{"formula": "amorphous Al2SiO5", "case": "reaction Al-O + H2O → Al-OH + H-O of one molecule with one Al-O bond, at one 1.8 Å bond picked as typical, with the attacked Al bonded to 4 O, and the leaving O to 3 Al at angles of 123° and 127° to the bond, at the transition state", "xc": "r²SCAN+rVV10", "remark": "a learned potential made the glass; other bonds change too; the attacked bond doesn't fully break", "Bader charge of the attacked Al [e]": 2.52, "Bader charge of the leaving O [e]": -1.59, "Bader charge of the molecule's O [e]": -1.43, "Bader charge of the transferred H [e]": 0.65}
{"formula": "gaseous MoH(CO)", "case": "name: carbonylhydridomolybdenum", "xc": "PBE0-D3(BJ)//ωB97X-D3(BJ)", "remark": "the doublet is spin-contaminated, so the true gap may differ much", "electronic energy of the doublet relative to the sextet [eV]": 0.62}
{"formula": "gaseous TaCl2Br", "case": "name: bromodichlorotantalum", "xc": "ωB97M-V without VV10//ωB97X-D3(BJ)", "remark": "not checked against measurements; a ground state's spin is unsure", "mean static electronic polarizability [Å³]": 14.3}
{"formula": "gas-phase reaction [B(OH)3]2 → 2 B(OH)3", "xc": "a collision-limit estimate on r²SCAN-D4//PBE0-D3(BJ)", "remark": "not checked against measurements; the dimer is a loose pair", "log10 of an upper bound on the high-pressure rate constant in s⁻¹ (200 °C)": 12.7}
{"formula": "cubic RuSi", "sg": "Pm-3m, cubic", "case": "substrate-free layer, 1.24 nm thick, parallel to the (110) plane, thickness 6 ML, temperature 300 K, current direction [001]", "xc": "PBEsol + non-self-consistent spin-orbit coupling on rescaled r²SCAN geometries", "remark": "not checked against measurements", "ballistic conductance per width [G₀/nm]": 11.4, "ballistic conductance per cross-sectional area [×10¹⁵ S/m²]": 0.717, "ratio to the bulk's ballistic conductance per area": 1.63, "ratio to the bulk's conductivity (at the same constant relaxation time)": 1.19}
{"formula": "free-standing (201) slab of antipolar orthorhombic (Pbca) Hf0.5Zr0.5O2 with 7 cation layers", "case": "hkl relative to a 10.0 Å × 5.2 Å × 5.1 Å cell, alternating Hf and Zr cation planes, unpassivated", "xc": "r²SCAN+rVV10", "remark": "not checked against measurements", "surface stress along the cell's 5.24 Å edge (positive if tensile) [N/m]": -1.13, "surface stress perpendicular to the cell's 5.24 Å edge (positive if tensile) [N/m]": 7.66, "magnitude of the shear surface stress along the cell's 5.24 Å edge [N/m]": 0.46}
{"formula": "zirconium at the coincidence interface joining Cu(111) to bcc Ta(110)", "case": "Cu-site substitution 3.1 Å from the interfacial plane, one impurity atom per 0.78 nm², supercell of 14:10 surface unit cells, 10.2° in-plane rotation, 3.1% and -2.7% strain applied to Ta", "xc": "r2SCAN", "remark": "not checked against measurements; an idealized interface, with no sites tried inside the Ta", "segregation energy from a substitutional site in bulk Cu (negative if bound) [eV]": -0.43}
{"formula": "hydrogen interstitial near the interface between orthorhombic Hf0.5Zr0.5O2(100) and amorphous SiO2", "case": "1.4 Å into the amorphous SiO2 from interface 2, bonded to 1 O at charge +1, bonded to 1 Hf + 1 Zr at charge -1, Fermi level at the VBM of orthorhombic Hf0.5Zr0.5O2, against H2 molecules", "xc": "r2SCAN", "remark": "one site in one model; not checked against measurements", "formation energy (charge +1) [eV]": -3.15}
{"formula": "pair of neutral Pd and Pt atoms in vacuum", "case": "interaction energy as a fraction of the bare internuclear repulsion, lowest state identified", "xc": "scalar-relativistic r²SCAN", "remark": "not checked against measurements; lacks spin-orbit coupling, which matters here", "screening function (1.1 Å apart)": 0.00351, "screening function (1.2 Å apart)": 0.00243, "screening function (1.3 Å apart)": 0.00166, "screening function (1.4 Å apart)": 0.00111, "screening function (1.5 Å apart)": 0.000719, "screening function (1.6 Å apart)": 0.000446}
{"formula": "gaseous Ir(MeCp)(chd)", "case": "name: (1,3-cyclohexadiene)(methylcyclopentadienyl)iridium", "xc": "ωB97M-V without VV10//ωB97X-D3(BJ)", "remark": "not checked against measurements", "mean static electronic polarizability [Å³]": 24.3}
{"formula": "gaseous BCl3", "case": "name: boron trichloride", "xc": "r²SCAN-D4//ωB97X-D3(BJ)", "remark": "not checked against measurements", "adiabatic electron affinity [eV]": 0.66, "anion vertical detachment energy [eV]": 1.86}
{"formula": "a-InGaZnO4 (cooled at 3 K/ps) with interstitial F", "case": "averaged over sites, Fermi level at EC, chemical potential from ½F2", "xc": "HSE06 (relaxed in HSE06)", "remark": "a learned potential made the glass; not checked against measurements", "formation energy (charge -1) [eV]": -3.02}
{"formula": "HfO2 + 6.25 at.% C (cation basis), orthorhombic Pbca, antipolar", "case": "σ = 0, single SQS configuration, Hf30C2O64", "xc": "r²SCAN+rVV10", "remark": "not checked against measurements", "shortest edge of the pseudocubic cell [Å]": 5.006, "middle edge of the pseudocubic cell [Å]": 5.056, "longest edge of the pseudocubic cell [Å]": 5.208}
{"formula": "SF6 on the fully Si–H terminated Si(111) surface", "case": "molecular adsorption, coverage 0.87 nm⁻²", "xc": "r²SCAN+rVV10", "shortest nonbonded distance from adsorbate F to surface H [Å]": 2.82, "largest change in S-F bond length on adsorption [Å]": 0.002}
{"formula": "unimolecular decomposition of SiH2F(g) to SiHF(g) and H(g)", "xc": "CCSD(T)//ωB97X-D3(BJ)", "remark": "not checked against measurements", "bond dissociation energy at 0 K [eV]": 2.45}
{"formula": "3C-SiC (space group F-43m) doped with 3.0×10²¹ cm⁻³ Bi occupying 6.25% of the Si sites", "case": "periodically repeated neutral dopants, lattice constants fixed at the undoped r2SCAN values, no SOC", "xc": "LAK on r²SCAN geometries", "remark": "the same calculation in HSE06 missed its lab check", "Fermi level above the valence band edge [eV]": 2.979, "optical effective mass of the electrons [m_e]": 0.427, "unscreened plasma energy [eV]": 3.12}